First-principles data

the gas-phase dissociative ionization e⁻ + TaF5(SMe2) → TaF4(SMe2) + F⁺ + 2 e⁻ / B2GP-PLYP-D3(BJ)//ωB97X-D3(BJ) (remark: not checked against measurements) / thermochemical threshold energy at 0 K 23.63 eV
gas-phase dissociative ionization e⁻ + TiF4(py) → TiF4⁺ + pyridine + 2 e⁻, py: pyridine / B2GP-PLYP-D3(BJ)//ωB97X-D3(BJ) (remark: not checked against measurements) / thermochemical threshold energy at 0 K 15.31 eV
gas-phase dissociative ionization e⁻ + WO(OMe)2 → WO(OMe) + OCH3⁺ (rearranged) + 2 e⁻ / PBE0-D3(BJ)//ωB97X-D3(BJ) (remark: not checked against measurements) / thermochemical threshold energy at 0 K 11.98 eV
gas-phase dissociative electron attachment e⁻ + TiCl(NMe2) → Ti(NMe2) + Cl⁻ / B2GP-PLYP-D3(BJ)//ωB97X-D3(BJ) (remark: not checked against measurements; a ground state's spin is unsure) / thermochemical threshold energy at 0 K 1.66 eV
the gas-phase dissociative ionization e⁻ + GeH3(NEtMe) → GeH3 + NEtMe⁺ (rearranged) + 2 e⁻ / ωB97M-V//ωB97X-D3(BJ) (remark: not checked against measurements) / thermochemical threshold energy at 0 K 8.13 eV
the gas-phase dissociative electron attachment e⁻ + SiH3F → SiH2F + H⁻ / r2SCAN-D4//ωB97X-D3(BJ) (remark: not checked against measurements) / thermochemical threshold energy at 0 K 3.11 eV
the gas-phase dissociative ionization e⁻ + Si(OH)(OEt)3 → Si(OH)(OEt)2 + OEt⁺ (rearranged) + 2 e⁻ / r2SCAN-D4//ωB97X-D3(BJ) (remark: not checked against measurements) / thermochemical threshold energy at 0 K 11.38 eV
the gas-phase ion-pair formation e⁻ + SeH(tBu) → Se(tBu)⁺ + H⁻ + e⁻ / r2SCAN-D4//ωB97X-D3(BJ) (remark: not checked against measurements) / thermochemical threshold energy at 0 K 10.82 eV
gas-phase dissociative electron attachment e⁻ + Fe(CO)3(SMe2) → Fe(CO)2(SMe2)⁻ + CO / ωB97M-V//ωB97X-D3(BJ) (remark: not checked against measurements; a ground state's spin is unsure; spin-contaminated) / thermochemical threshold energy at 0 K 0.81 eV
Br⁻ + CoBr<sub>2</sub>⁺ ion-pair channel of gas-phase CoBr<sub>3</sub> under electron impact / CCSD(T)//ωB97X-D3(BJ) (remark: not checked against measurements; some of this molecule's thresholds have a large triples correction; a ground state's spin is unsure) / thermochemical threshold energy at 0 K 8.27 eV
gas-phase ion-pair formation e⁻ + InMe2(AsH3) → InMe2⁻ + AsH3⁺ + e⁻ / PBE0-D3(BJ)//ωB97X-D3(BJ) (remark: not checked against measurements) / thermochemical threshold energy at 0 K 8.75 eV
gas-phase ion-pair formation e⁻ + SnMe3(NC4H8) → SnMe3⁻ + NC4H8⁺ (rearranged) + e⁻, ligand: pyrrolidino / PBE0-D3(BJ)//ωB97X-D3(BJ) (remark: not checked against measurements) / thermochemical threshold energy at 0 K 6.36 eV
gas-phase dissociative electron attachment e⁻ + Mo(NtBu)2(NMe2)2 → Mo(NtBu)2(NMe2)⁻ + NMe2 / r2SCAN-D4//ωB97X-D3(BJ) (remark: not checked against measurements) / thermochemical threshold energy at 0 K 2.09 eV
gas-phase dissociative ionization e⁻ + EtCpH → C6H7 (SMILES [CH2]C1=CC=CC1) + CH3⁺ + 2 e⁻, parent molecule: 1-ethylcyclopentadiene / B2GP-PLYP-D3(BJ)//ωB97X-D3(BJ) (remark: this method's mean absolute error is over its lab check's limit; spin-contaminated) / thermochemical threshold energy at 0 K 12.71 eV
gas-phase negative ion formation via e⁻ + SnBr<sub>2</sub> → SnBr + Br⁻ / PBE0-D3(BJ)//ωB97X-D3(BJ) (remark: not checked against measurements) / thermochemical threshold energy at 0 K 0.10 eV
gas-phase dissociative ionization e⁻ + AlMeF2 → AlF2 + CH3⁺ + 2 e⁻ / ωB97M-V//ωB97X-D3(BJ) (remark: not checked against measurements) / thermochemical threshold energy at 0 K 13.46 eV